Computed values

PBE run on tetragonal YCd4SbO4 [P4/mmm], under 2.5 GPa finished: (V − V0)/V0 = -3.046 %
SevenNet-l3i5 (machine-learned potential) run on MgHg2S3 [P3m1] finished: bulk elastic modulus = 48 GPa
LDA run on W2Ni [Fm-3m] (remark: without LO-TO splitting) finished: highest-frequency Γ mode without LO–TO splitting = 181 1/cm
PBEsol+U run on cubic GdIr3 [Pm-3m] finished: magnetization M = 1.74 μ_B/atom
SevenNet-0 (machine-learned potential) run on rhombohedral In2AlGaO6 [R3] finished: mean atomic volume = 11.1 A^3/atom
PBEsol run on orthorhombic CaSi6N8 [Imm2] finished: average electron effective mass = 1.45 m_e
PBE+D4 run on rhombohedral Zn5S4Se [R3m], under 6 GPa finished: average electron effective mass = 0.18 m_e
PET-OMat-S (machine-learned potential) run on Ba2AlNbSe6 [P4/mmm] finished: G_Hill = 27.69 GPa, Young's modulus E in the Hill approximation = 71.20 GPa, C11 = 105.4 GPa, C12 = 33.15 GPa, C13 = 35.86 GPa, C33 = 80.98 GPa
PBE run on tetragonal SnGeC14 [P-4m2] finished: cell length a = 5.577 Å, lattice parameter c = 3.948 Å, ρ_calc = 4.862 g/cc, average nearest-neighbour interatomic distance = 1.672 Å, shortest Sn–neighbor distance in the first coordination shell = 1.947 Å, maximum first-shell bond length around tin = 1.947 Å
PET-MAD-S 1.6 (machine-learned potential) run on YAg2GaH8 [I-4] finished: G_Hill = 16.25 GPa, Young's modulus E in the Hill approximation = 44.00 GPa, C11 = 61.56 GPa, C12 = 41.54 GPa, C13 = 42.43 GPa, C33 = 80.60 GPa
MACE-MPA-0 (machine-learned potential) run on tetragonal Sr2PbTiO6 [P4/mmm] (remark: without LO-TO splitting) finished: highest-frequency Γ mode without LO–TO splitting = 715 1/cm
PET-MAD-S 1.6+D3(BJ) (machine-learned potential) run on rhombohedral KSbS2 [R-3m] finished: lowest ω_opt(Γ) (< 0 if imaginary) = 22.79 1/cm
PBE run on monoclinic Pt2GeSi [P21], keeping the Ni2GeSi lattice finished: average nearest-neighbour interatomic distance = 2.376 Å, mean radius of the first coordination shell around the platinum site = 2.615 Å
PBEsol run on monoclinic HfGeSi4N8 [Pm], biaxial ε∥ = +1.2%, (001) plane finished: cell length a = 7.897 Å, lattice parameter b = 3.052 Å, lattice parameter c = 7.814 Å, ρ_calc = 4.748 g/cc, average nearest-neighbour interatomic distance = 1.766 Å, shortest Hf–neighbor distance in the first coordination shell = 1.949 Å
PBEsol run on orthorhombic cadmium germanium arsenide (CdGeAs2) [Fdd2] finished: mean atomic volume = 25.1 A^3/atom
PBEsol run on tetragonal CdBe4Se5 [I-4m2] (remark: without LO-TO splitting) finished: highest-frequency Γ mode without LO–TO splitting = 579 1/cm